Computed values

Q: What does LDA give for CuAl2-type FeSn$_{2}$ (remark: not the ground state)?
A: The total magnetic moment per atom is 0.44 μB/atom.

Task: estimate the r2SCAN result for a sheet of TaNbS4.
Answer: electronic DOS in a window of about ±0.4 eV centered on the Fermi energy 0.603 states/eV per atom and frequency of the highest optical mode at Γ in the computed cell 391.7 cm^-1